| Compound | Symmetry | lab value | Theory | Remark | Result |
|---|---|---|---|---|---|
| K6HgSe4 | P63mc | - | r2SCAN and r2SCAN+rVV10 | - | ε∞ 3.86; lattice contribution to the permittivity ε_latt 3.63; RI 1.96; optical anisotropy Δn 0.032; normal-incidence reflectivity from ε∞ 0.106; optical polarizability 42.1 Å³ per formula unit |
| Sr4IrO6 | R-3c | - | HSE06 | - | ε∞ 4.18; RI 2.05; optical anisotropy Δn 0.041; normal-incidence reflectivity from ε∞ 0.118; optical polarizability 20.0 Å³ per formula unit |
| CuRuF5 | Imm2 | - | PBEsol+U | has imaginary modes | ε∞ 3.42; RI 1.85; optical anisotropy Δn 0.339; normal-incidence reflectivity from ε∞ 0.089; optical polarizability 10.7 Å³ per formula unit; wavenumber of the highest-lying longitudinal polar phonon 687 cm^-1 |
| TlNb2PS10 | Pc | - | HSE06 | - | ε∞ 5.97; RI 2.44; optical anisotropy Δn 0.374; normal-incidence reflectivity from ε∞ 0.176; optical polarizability 47.5 Å³ per formula unit |
| BaNb2O4 | Pbcm | - | HSE06 | - | ε∞ 7.96; RI 2.82; optical anisotropy Δn 0.960; normal-incidence reflectivity from ε∞ 0.227; optical polarizability 16.7 Å³ per formula unit |
| LiAlSi | F-43m | - | HSE06 | - | ε∞ 13.0; RI 3.61; optical anisotropy Δn 0.000; normal-incidence reflectivity from ε∞ 0.320; optical polarizability 9.89 Å³ per formula unit |
| RbMgBO3 | P213 | - | r2SCAN | - | ε∞ 2.47; lattice contribution to the permittivity ε_latt 3.40; RI 1.57; optical anisotropy Δn 0.000; normal-incidence reflectivity from ε∞ 0.049; optical polarizability 6.54 Å³ per formula unit |
| Sr3In2O5F2 | I4/mmm | - | r2SCAN | has imaginary modes | ε∞ 3.30; RI 1.82; optical anisotropy Δn 0.088; normal-incidence reflectivity from ε∞ 0.084; optical polarizability 19.2 Å³ per formula unit; wavenumber of the highest-lying longitudinal polar phonon 732 cm^-1 |
| Al3O3N | R-3m | - | r2SCAN | - | ε∞ 3.38; lattice contribution to the permittivity ε_latt 6.60; RI 1.84; optical anisotropy Δn 0.016; normal-incidence reflectivity from ε∞ 0.087; optical polarizability 6.71 Å³ per formula unit |
| BiInIrO6 | P-31c | - | HSE06 | - | ε∞ 10.5; RI 3.24; optical anisotropy Δn 0.112; normal-incidence reflectivity from ε∞ 0.279; optical polarizability 21.9 Å³ per formula unit |
| NaSm3GeS7 | P63 | - | r2SCAN | - | ε∞ 6.54; lattice contribution to the permittivity ε_latt 9.16; RI 2.56; optical anisotropy Δn 0.037; normal-incidence reflectivity from ε∞ 0.192; optical polarizability 40.2 Å³ per formula unit |
| Co(SO4)2 | C2/m | - | HSE06 | - | ε∞ 4.01; RI 2.00; optical anisotropy Δn 0.933; normal-incidence reflectivity from ε∞ 0.112; optical polarizability 16.0 Å³ per formula unit |
| K2LiAlP2 | Ibam | - | r2SCAN | - | ε∞ 5.31; lattice contribution to the permittivity ε_latt 4.35; RI 2.30; optical anisotropy Δn 0.280; normal-incidence reflectivity from ε∞ 0.156; optical polarizability 19.4 Å³ per formula unit |
| BaRuO3 | P3m1 | - | r2SCAN and PBEsol+U | - | ε∞ 9.05; lattice contribution to the permittivity ε_latt 20.4; RI 3.01; optical anisotropy Δn 1.920; normal-incidence reflectivity from ε∞ 0.251; optical polarizability 12.7 Å³ per formula unit |
| FeF6 | C2/c | - | HSE06 | - | ε∞ 2.28; RI 1.51; optical anisotropy Δn 0.185; normal-incidence reflectivity from ε∞ 0.041; optical polarizability 6.79 Å³ per formula unit |
| Li2Sn(OH)6 | P21/c | - | HSE06 | - | ε∞ 2.55; RI 1.60; optical anisotropy Δn 0.022; normal-incidence reflectivity from ε∞ 0.053; optical polarizability 10.3 Å³ per formula unit |
| SnTa3(PO4)6 | R3 | - | HSE06 | - | ε∞ 3.22; RI 1.79; optical anisotropy Δn 0.111; normal-incidence reflectivity from ε∞ 0.081; optical polarizability 49.2 Å³ per formula unit |
| CrBr2 | C2/m | - | HSE06 | - | ε∞ 3.76; RI 1.94; optical anisotropy Δn 0.245; normal-incidence reflectivity from ε∞ 0.102; optical polarizability 9.16 Å³ per formula unit |
| ScAlO3 perovskite | Pnma | - | r2SCAN | - | ε∞ 4.11; lattice contribution to the permittivity ε_latt 14.1; RI 2.03; optical anisotropy Δn 0.058; normal-incidence reflectivity from ε∞ 0.115; optical polarizability 5.64 Å³ per formula unit |
| YVO2(SeO3)2 | Aem2 | - | r2SCAN | has imaginary modes | ε∞ 4.65; RI 2.16; optical anisotropy Δn 0.552; normal-incidence reflectivity from ε∞ 0.134; optical polarizability 20.3 Å³ per formula unit; wavenumber of the highest-lying longitudinal polar phonon 986 cm^-1 |
| CaVO3 | P-1 | - | HSE06 | - | ε∞ 5.83; RI 2.42; optical anisotropy Δn 0.146; normal-incidence reflectivity from ε∞ 0.172; optical polarizability 7.94 Å³ per formula unit |
| CaYAlO4 | I4mm | CaYAlO4 (I4/mmm): refractive index 1.9077 (at 589 nm, middle principal value) | r2SCAN | - | ε∞ 3.82; lattice contribution to the permittivity ε_latt 19.9; RI 1.95; optical anisotropy Δn 0.032; normal-incidence reflectivity from ε∞ 0.104; optical polarizability 9.03 Å³ per formula unit |
| PuF3 | P63/mmc | PuF3 (P-3c1): refractive index 1.685 (at 589 nm, along c) | r2SCAN and HSE06 | - | ε∞ 2.88; lattice contribution to the permittivity ε_latt 9.72; RI 1.70; optical anisotropy Δn 0.029; normal-incidence reflectivity from ε∞ 0.067; optical polarizability 4.81 Å³ per formula unit |
| Na3InCl6 | P-31c | - | HSE06 | - | ε∞ 2.59; RI 1.61; optical anisotropy Δn 0.018; normal-incidence reflectivity from ε∞ 0.054; optical polarizability 20.6 Å³ per formula unit |
| BaCuAsS4 | I-4 | - | HSE06 | - | ε∞ 5.40; RI 2.32; optical anisotropy Δn 0.176; normal-incidence reflectivity from ε∞ 0.159; optical polarizability 26.2 Å³ per formula unit |
| perovskite InCrO3 | - | - | r2SCAN+U and HSE06 | - | ε∞ 4.93; lattice contribution to the permittivity ε_latt 22.1; RI 2.22; optical anisotropy Δn 0.029; normal-incidence reflectivity from ε∞ 0.144; optical polarizability 7.12 Å³ per formula unit |
| Cd2P3Cl | C2/c | - | r2SCAN | - | ε∞ 7.61; lattice contribution to the permittivity ε_latt 5.86; RI 2.76; optical anisotropy Δn 0.238; normal-incidence reflectivity from ε∞ 0.219; optical polarizability 22.3 Å³ per formula unit |
| K2PtCl4 | P4/mmm | refractive index 1.67 (tetragonal, at 589 nm, greatest principal value) | r2SCAN and r2SCAN+rVV10 | - | ε∞ 2.74; lattice contribution to the permittivity ε_latt 1.91; RI 1.66; optical anisotropy Δn 0.116; normal-incidence reflectivity from ε∞ 0.061; optical polarizability 17.2 Å³ per formula unit |
| CaY2Se2S2 | P2/m | - | r2SCAN and r2SCAN+rVV10 | - | ε∞ 5.46; lattice contribution to the permittivity ε_latt 7.46; RI 2.34; optical anisotropy Δn 0.191; normal-incidence reflectivity from ε∞ 0.161; optical polarizability 26.6 Å³ per formula unit |
| VSb(PO4)2 | P21/m | - | HSE06 | - | ε∞ 3.34; RI 1.83; optical anisotropy Δn 0.171; normal-incidence reflectivity from ε∞ 0.086; optical polarizability 16.3 Å³ per formula unit |
| MgFe(SeO4)2 | I-4m2 | - | HSE06 | - | ε∞ 3.14; RI 1.77; optical anisotropy Δn 0.116; normal-incidence reflectivity from ε∞ 0.077; optical polarizability 13.9 Å³ per formula unit |
| SrLaAgSeS2 | Cmcm | - | r2SCAN and r2SCAN+rVV10 | - | ε∞ 5.81; lattice contribution to the permittivity ε_latt 8.98; RI 2.41; optical anisotropy Δn 0.165; normal-incidence reflectivity from ε∞ 0.171; optical polarizability 22.9 Å³ per formula unit |